* SrIrGa (space group C2/m): r²SCAN states at the Fermi level per eV per atom of its element (Sr 4d) 0.43, states at the Fermi level per eV per atom of its element (Ir 5d) 0.85, states at the Fermi level per eV per atom of its element (Ga 4s) 0.070, states at the Fermi level per eV per atom of its element (Ga 4p) 0.48
* Sr2NiRhGa4 (space group Amm2): r²SCAN states at the Fermi level per eV per atom of its element (Sr 4d) 0.38, states at the Fermi level per eV per atom of its element (Ni 3d) 0.46, states at the Fermi level per eV per atom of its element (Rh 4d) 0.50, states at the Fermi level per eV per atom of its element (Ga 4s) 0.041, states at the Fermi level per eV per atom of its element (Ga 4p) 0.40
* KBi4S6 (space group Cmcm): r2SCAN+rVV10 states at the Fermi level per eV per atom of its element (Bi 6s) 0.006, states at the Fermi level per eV per atom of its element (Bi 6p) 0.30, states at the Fermi level per eV per atom of its element (S 3p) 0.054
* Mg3Pd7As4 (space group C2/m): r²SCAN states at the Fermi level per eV per atom of its element (Pd 4d) 0.27, states at the Fermi level per eV per atom of its element (As 4s) 0.052, states at the Fermi level per eV per atom of its element (As 4p) 0.53
* PdBi2 (space group I4/mmm): r2SCAN+rVV10 states at the Fermi level per eV per atom of its element (Pd 4d) 0.24, states at the Fermi level per eV per atom of its element (Bi 6s) 0.032, states at the Fermi level per eV per atom of its element (Bi 6p) 0.44
* VFeRuAl (space group F-43m): r²SCAN states at the Fermi level per eV per atom of its element (V 3d) 0.12, states at the Fermi level per eV per atom of its element (Fe 3d) 0.074, states at the Fermi level per eV per atom of its element (Ru 4d) 0.036, states at the Fermi level per eV per atom of its element (Al 3p) 0.006
* SrYGa (space group Cmcm): r²SCAN states at the Fermi level per eV per atom of its element (Sr 4d) 0.61, states at the Fermi level per eV per atom of its element (Y 4d) 0.81, states at the Fermi level per eV per atom of its element (Ga 4s) 0.008, states at the Fermi level per eV per atom of its element (Ga 4p) 0.24
* Ti2PdAu6 (space group C2/m): r²SCAN states at the Fermi level per eV per atom of its element (Ti 3d) 1.44, states at the Fermi level per eV per atom of its element (Pd 4d) 0.31, states at the Fermi level per eV per atom of its element (Au 5d) 0.11
* UPH (space group P-6m2): r²SCAN states at the Fermi level per eV per atom of its element (U 6d) 0.025, states at the Fermi level per eV per atom of its element (U 5f) 0.14, states at the Fermi level per eV per atom of its element (P 3p) 0.007, states at the Fermi level per eV per atom of its element (H 1s) 0.002
* V12RhSi3 (space group Pmmm): r²SCAN states at the Fermi level per eV per atom of its element (V 3d) 1.03, states at the Fermi level per eV per atom of its element (Rh 4d) 0.29, states at the Fermi level per eV per atom of its element (Si 3p) 0.15
* Ca2Pd3CuSi4 (space group P-4m2): r²SCAN states at the Fermi level per eV per atom of its element (Ca 3d) 0.39, states at the Fermi level per eV per atom of its element (Pd 4d) 0.22, states at the Fermi level per eV per atom of its element (Cu 3d) 0.16, states at the Fermi level per eV per atom of its element (Si 3p) 0.50
* PtCuAg (space group P3m1): r²SCAN states at the Fermi level per eV per atom of its element (Pt 5d) 0.52, states at the Fermi level per eV per atom of its element (Cu 3d) 0.11, states at the Fermi level per eV per atom of its element (Ag 4d) 0.040
* V4Fe5Zn (space group P4/mmm): r²SCAN states at the Fermi level per eV per atom of its element (V 3d) 0.62, states at the Fermi level per eV per atom of its element (Fe 3d) 0.98, states at the Fermi level per eV per atom of its element (Zn 3d) 0.023
* Ta2NbFe9 (space group R-3m): r²SCAN states at the Fermi level per eV per atom of its element (Ta 5d) 0.65, states at the Fermi level per eV per atom of its element (Nb 4d) 0.88, states at the Fermi level per eV per atom of its element (Fe 3d) 0.60
* La3NiSn3 (space group C2/m): r²SCAN states at the Fermi level per eV per atom of its element (La 5d) 0.87, states at the Fermi level per eV per atom of its element (La 4f) 0.062, states at the Fermi level per eV per atom of its element (Ni 3d) 0.48, states at the Fermi level per eV per atom of its element (Sn 5s) 0.018, states at the Fermi level per eV per atom of its element (Sn 5p) 0.28
* PrCuSb2 (space group P4/nmm): r²SCAN states at the Fermi level per eV per atom of its element (Pr 5d) 0.27, states at the Fermi level per eV per atom of its element (Cu 3d) 0.12, states at the Fermi level per eV per atom of its element (Sb 5s) 0.029, states at the Fermi level per eV per atom of its element (Sb 5p) 0.38
* MnPd4PtAs (space group P4/mmm): r²SCAN states at the Fermi level per eV per atom of its element (Mn 3d) 0.17, states at the Fermi level per eV per atom of its element (Pd 4d) 0.16, states at the Fermi level per eV per atom of its element (Pt 5d) 0.19, states at the Fermi level per eV per atom of its element (As 4s) 0.045, states at the Fermi level per eV per atom of its element (As 4p) 0.29
* Au2ZnGa8 (space group C2/m): r²SCAN states at the Fermi level per eV per atom of its element (Au 5d) 0.076, states at the Fermi level per eV per atom of its element (Zn 3d) 0.011, states at the Fermi level per eV per atom of its element (Ga 4s) 0.072, states at the Fermi level per eV per atom of its element (Ga 4p) 0.28
* YRu2Al10 (space group Cmcm): r²SCAN states at the Fermi level per eV per atom of its element (Y 4d) 0.46, states at the Fermi level per eV per atom of its element (Ru 4d) 0.27, states at the Fermi level per eV per atom of its element (Al 3p) 0.17
* Sr2Zn4InAl3 (space group P-4m2): r²SCAN states at the Fermi level per eV per atom of its element (Sr 4d) 0.50, states at the Fermi level per eV per atom of its element (Zn 3d) 0.013, states at the Fermi level per eV per atom of its element (In 5s) 0.053, states at the Fermi level per eV per atom of its element (In 5p) 0.36, states at the Fermi level per eV per atom of its element (Al 3p) 0.51
* Y2CuAg (space group P4/mmm): r²SCAN states at the Fermi level per eV per atom of its element (Y 4d) 0.74, states at the Fermi level per eV per atom of its element (Cu 3d) 0.10, states at the Fermi level per eV per atom of its element (Ag 4d) 0.047
* NaBaRh4P4 (space group Cmmm): r²SCAN states at the Fermi level per eV per atom of its element (Ba 5d) 0.38, states at the Fermi level per eV per atom of its element (Rh 4d) 0.40, states at the Fermi level per eV per atom of its element (P 3p) 0.27
* LaCu2AsN (space group Cmcm): r²SCAN states at the Fermi level per eV per atom of its element (La 5d) 0.079, states at the Fermi level per eV per atom of its element (La 4f) 0.075, states at the Fermi level per eV per atom of its element (Cu 3d) 0.23, states at the Fermi level per eV per atom of its element (As 4s) 0.025, states at the Fermi level per eV per atom of its element (As 4p) 0.56, states at the Fermi level per eV per atom of its element (N 2p) 0.26
* La5InGe2 (space group I4/mcm): r²SCAN states at the Fermi level per eV per atom of its element (La 5d) 0.97, states at the Fermi level per eV per atom of its element (La 4f) 0.085, states at the Fermi level per eV per atom of its element (In 5s) 0.012, states at the Fermi level per eV per atom of its element (In 5p) 0.36, states at the Fermi level per eV per atom of its element (Ge 4s) 0.020, states at the Fermi level per eV per atom of its element (Ge 4p) 0.22
* Ba2PtAuAs2 (space group P-6m2): r2SCAN+rVV10 states at the Fermi level per eV per atom of its element (Ba 5d) 0.13, states at the Fermi level per eV per atom of its element (Pt 5d) 0.38, states at the Fermi level per eV per atom of its element (Au 5d) 0.072, states at the Fermi level per eV per atom of its element (As 4s) 0.018, states at the Fermi level per eV per atom of its element (As 4p) 0.35
* Cu14ZnAs (space group Amm2): r²SCAN states at the Fermi level per eV per atom of its element (Cu 3d) 0.090, states at the Fermi level per eV per atom of its element (Zn 3d) 0.010, states at the Fermi level per eV per atom of its element (As 4s) 0.060, states at the Fermi level per eV per atom of its element (As 4p) 0.37
* NiRhZnGe (space group I-4m2): r²SCAN states at the Fermi level per eV per atom of its element (Ni 3d) 0.44, states at the Fermi level per eV per atom of its element (Rh 4d) 0.40, states at the Fermi level per eV per atom of its element (Zn 3d) 0.011, states at the Fermi level per eV per atom of its element (Ge 4s) 0.079, states at the Fermi level per eV per atom of its element (Ge 4p) 0.29
* Co5Ir3 (space group C2/c): r²SCAN states at the Fermi level per eV per atom of its element (Co 3d) 0.84, states at the Fermi level per eV per atom of its element (Ir 5d) 0.82
* K3LiMn2Br9 (space group P-3m1): r2SCAN+U+rVV10 states at the Fermi level per eV per atom of its element (Mn 3d) 0.22, states at the Fermi level per eV per atom of its element (Br 4p) 0.15
* Ba6Au3Sn (space group P21/m): r²SCAN states at the Fermi level per eV per atom of its element (Ba 5d) 0.68, states at the Fermi level per eV per atom of its element (Au 5d) 0.022, states at the Fermi level per eV per atom of its element (Sn 5s) 0.029, states at the Fermi level per eV per atom of its element (Sn 5p) 0.73
* Co2FeRhSe6 (space group R3): r²SCAN states at the Fermi level per eV per atom of its element (Co 3d) 0.35, states at the Fermi level per eV per atom of its element (Fe 3d) 0.36, states at the Fermi level per eV per atom of its element (Rh 4d) 0.15, states at the Fermi level per eV per atom of its element (Se 4p) 0.19
* Sr3Mn2MoO9 (space group P-3m1): r2SCAN+U states at the Fermi level per eV per atom of its element (Sr 4d) 0.00, states at the Fermi level per eV per atom of its element (Mn 3d) 0.12, states at the Fermi level per eV per atom of its element (Mo 4d) 0.012, states at the Fermi level per eV per atom of its element (O 2p) 0.019